Calculated properties

At the r2SCAN+U level, Ca3CoNb2O9 (P2_1/c, No. 14) shows a density-of-states mass of conduction electrons of 4.7 m_e, a Nc at 300 K of 2.6e+20 cm^-3, an energy offset of the next same-spin conduction band of 0.02 eV, a mh* of 8.8 m_e, a hole DOS mass mdh of 6.1 m_e and an effective density of states in the valence band at 300 K of 3.8e+20 cm^-3.
At the DFT (r2SCAN) level, Ba2LaNbO6 (P21/c) shows a density-of-states mass of conduction electrons of 1.2 m_e, a Nc at 300 K of 3.3e+19 cm^-3, an energy separation between the two lowest conduction bands of 0.00 eV, a mh* of 3.5 m_e, a hole DOS mass mdh of 9.2 m_e and an effective density of states in the valence band at 300 K of 6.9e+20 cm^-3.
According to r2SCAN+rVV10, FrGd2CuS4 (Cmcm, No. 63) has a density-of-states mass of conduction electrons of 0.93 m_e, a Nc at 300 K of 2.2e+19 cm^-3, an energy offset of the next same-spin conduction band of 0.00 eV, a mh* of 2.1 m_e, a hole DOS mass mdh of 3.2 m_e and an effective density of states in the valence band at 300 K of 1.5e+20 cm^-3.
At the DFT (r2SCAN) level, Lu3RuO7 (Amm2, No. 38) shows a density-of-states mass of conduction electrons of 5.4 m_e, a Nc at 300 K of 3.1e+20 cm^-3, an energy offset of the next same-spin conduction band of 0.00 eV, a mh* of 12 m_e, a hole DOS mass mdh of 16 m_e and an effective density of states in the valence band at 300 K of 1.6e+21 cm^-3.
At the r2SCAN+rVV10 level, Na2Ni(CN)4·3H2O (P-1, No. 2) shows a density-of-states mass of conduction electrons of 2.5 m_e, a Nc at 300 K of 1e+20 cm^-3, an energy separation between the two lowest conduction bands of 0.23 eV, a mh* of 4.0 m_e, a hole DOS mass mdh of 6.4 m_e and an effective density of states in the valence band at 300 K of 4.1e+20 cm^-3.
At the DFT (r2SCAN) level, CaSi(BO3)2 (R-3, No. 148) shows a density-of-states mass of conduction electrons of 2.2 m_e, a Nc at 300 K of 8e+19 cm^-3, an energy separation between the two lowest conduction bands of 0.79 eV, a mh* of 4.1 m_e, a hole DOS mass mdh of 15 m_e and an effective density of states in the valence band at 300 K of 1.5e+21 cm^-3.
According to r2SCAN+rVV10, C12H8Br2CoN4 (P-1, No. 2) has a density-of-states mass of conduction electrons of 11 m_e, a Nc at 300 K of 9.8e+20 cm^-3, an energy offset of the next same-spin conduction band of 0.28 eV, a separation between the spin-up and spin-down conduction band minima of 0.04 eV, a mh* of 2.1 m_e and a hole DOS mass mdh of 3.3 m_e.
According to r2SCAN+rVV10, Fr2NaAcI6 (Fm-3m, No. 225) has a density-of-states mass of conduction electrons of 0.58 m_e, a Nc at 300 K of 1.1e+19 cm^-3, an energy separation between the two lowest conduction bands of 0.01 eV, a mh* of 1.5 m_e, a hole DOS mass mdh of 6.0 m_e and an effective density of states in the valence band at 300 K of 3.6e+20 cm^-3.
At the r2SCAN+rVV10 level, CsCdInBr6 (P312, No. 149) shows a density-of-states mass of conduction electrons of 0.67 m_e, a Nc at 300 K of 1.4e+19 cm^-3, an energy separation between the two lowest conduction bands of 1.11 eV, a mh* of 4.4 m_e, a hole DOS mass mdh of 15 m_e and an effective density of states in the valence band at 300 K of 1.4e+21 cm^-3.
At the r2SCAN+rVV10 level, AlNb4Te8 (R3m, No. 160) shows a density-of-states mass of conduction electrons of 1.6 m_e, a Nc at 300 K of 5.1e+19 cm^-3, an energy offset of the next same-spin conduction band of 0.23 eV, a separation between the spin-up and spin-down conduction band minima of 0.16 eV, a mh* of 3.6 m_e and a hole DOS mass mdh of 4.5 m_e.
According to DFT (r2SCAN), CaNH (Pnma, No. 62) has a density-of-states mass of conduction electrons of 0.38 m_e, a Nc at 300 K of 5.8e+18 cm^-3, an energy separation between the two lowest conduction bands of 0.92 eV, a mh* of 0.69 m_e, a hole DOS mass mdh of 1.1 m_e and an effective density of states in the valence band at 300 K of 2.8e+19 cm^-3.
According to DFT (r2SCAN), post-aragonite BaCO3 has a density-of-states mass of conduction electrons of 6.3 m_e, a Nc at 300 K of 3.9e+20 cm^-3, an energy separation between the two lowest conduction bands of 0.00 eV, a mh* of 2.4 m_e, a hole DOS mass mdh of 3.4 m_e and an effective density of states in the valence band at 300 K of 1.6e+20 cm^-3.
At the r2SCAN+rVV10 level, Zn3SbBr3 (Pm) shows a density-of-states mass of conduction electrons of 0.25 m_e, a Nc at 300 K of 3.2e+18 cm^-3, an energy separation between the two lowest conduction bands of 0.44 eV, a mh* of 0.31 m_e, a hole DOS mass mdh of 0.71 m_e and an effective density of states in the valence band at 300 K of 1.5e+19 cm^-3.
According to r2SCAN+rVV10, C14H10N4 (P-1) has a density-of-states mass of conduction electrons of 1.9 m_e, a Nc at 300 K of 6.5e+19 cm^-3, an energy separation between the two lowest conduction bands of 0.67 eV, a mh* of 2.7 m_e, a hole DOS mass mdh of 5.2 m_e and an effective density of states in the valence band at 300 K of 3e+20 cm^-3.
At the DFT (r2SCAN) level, NaInOS (Pmc2_1, No. 26) shows a density-of-states mass of conduction electrons of 0.31 m_e, a Nc at 300 K of 4.4e+18 cm^-3, an energy separation between the two lowest conduction bands of 2.10 eV, a mh* of 2.0 m_e, a hole DOS mass mdh of 3.6 m_e and an effective density of states in the valence band at 300 K of 1.7e+20 cm^-3.
At the DFT (r2SCAN) level, Sc2(SeO3)3 (P6_3/m, No. 176) shows a density-of-states mass of conduction electrons of 1.4 m_e, a Nc at 300 K of 4.2e+19 cm^-3, an energy separation between the two lowest conduction bands of 0.32 eV, a mh* of 6.9 m_e, a hole DOS mass mdh of 14 m_e and an effective density of states in the valence band at 300 K of 1.3e+21 cm^-3.